Computed values

monoclinic Zr₄Cr₃N₇ [C2/m, no. 12], -3% uniaxial strain along [100]
functional: DFT (PBEsol)
electronic density of states near the Fermi level (within about 0.4 eV): 0.343 states/eV per atom
spin polarization near EF: -5.17 %
largest local magnetic moment (spin contribution): 2.467 μB
E_strain: 12.73 meV atom⁻¹
axial stress under uniaxial loading (tensile positive): -12.92 GPa